{"compound": "MgIrZn2", "space_group": "I-4m2", "method": "DFT-PBEsol", "energy of formation [eV per atom]": -0.24}
{"compound": "In3Ga3As2Sb4", "space_group": "Pmm2", "system": "Al substituting for Ga (site 1 of 3), 1 in 6", "method": "BEEF-vdW", "calculated gap between filled and empty levels [eV]": 0.021}
{"compound": "Zr2TiSnTe8", "space_group": "P2/m", "method": "r2SCAN+D3(BJ)", "density of states within about 0.4 eV of the Fermi level [states/eV per atom]": 0.389}
{"compound": "FrHO", "space_group": "Cmc21", "system": "O-site S (S_O), dopant: S, 25%", "method": "RS-DDH", "calculated widest gap near the Fermi level [eV]": 3.800, "calculated gap between filled and empty levels [eV]": 3.800}
{"compound": "ScTiIr", "system": "(001)-oriented slab, thickness ≈ 8 Å, indices referred to the ordered cell, La substituted for the outermost Sc", "method": "DFT-r2SCAN", "net moment [μB per atom]": 0.22}
{"compound": "Au7Ag3Sn2", "space_group": "P2/m", "system": "Sn-site In (In_Sn), 1 in every 4 substituted", "method": "DFT-r2SCAN", "density of states within about 0.4 eV of the Fermi level [states/eV per atom]": 0.330}
{"compound": "RbHgF2Br(010) slab", "space_group": "P21/m", "system": "9.7 Å thick layer", "method": "r2SCAN+D3(BJ)-ATM", "electron affinity [eV]": 3.50}
{"compound": "Ca8Pt16Al11GaSi4", "space_group": "Imm2", "method": "DFT-PBEsol", "density of states within about 0.4 eV of the Fermi level [states/eV per atom]": 0.462}
{"compound": "La2Cu2Ga", "space_group": "P4/mbm", "system": "(101) surface, 5.2 Å film", "method": "optB86b-vdW", "calculated band gap [eV]": 0.00}
{"compound": "Nb7Au", "space_group": "P4/mmm", "system": "neutral B at an interstitial site (B_i), calculated in a cell of 32 atoms", "method": "DFT (LDA)", "density of states within about 0.4 eV of the Fermi level [states/eV per atom]": 0.881}
{"compound": "MgAl2O4 (magnesium aluminate)", "space_group": "I41/amd", "system": "Mg-site W (W_Mg), 1 in every 4 substituted", "method": "DFT-r2SCAN", "net spin moment of the cell [μB]": 4, "largest spin moment on one atom [μB]": 2.752}
{"compound": "PbB2O3F2", "space_group": "P31m", "method": "HSEsol", "calculated band gap [eV]": 6.70}
{"compound": "Cs2PdTe2", "space_group": "Immm", "method": "r2SCAN+rVV10", "energy of formation [eV per atom]": -0.98}
{"compound": "Pb2CdS2Se", "space_group": "I4/mmm", "system": "Pb-site Al (Al_Pb), 1 in every 10 substituted", "method": "DFT-PBEsol", "lattice constant a [Å]": 4.073, "lattice constant c [Å]": 17.48, "mean distance from the doped site to its 6 nearest neighbours [Å]": 2.628, "change in volume per atom [%]": -1.844}
{"compound": "Ti12Sn3Pb", "space_group": "Imm2", "method": "DFT-r2SCAN", "density [g/cm³]": 6.579, "mean distance to the nearest neighbour [Å]": 2.819, "lattice constant a [Å]": 5.750, "lattice constant b [Å]": 9.501, "lattice constant c [Å]": 10.51, "mean distance from Sn to its 12 nearest neighbours [Å]": 2.944}
{"compound": "GaAl5P6", "space_group": "R3", "system": "neutral P vacancy (site 2 of 4), 48-atom cell", "method": "WC", "net spin moment of the cell [μB]": 1, "largest spin moment on one atom [μB]": 0.128}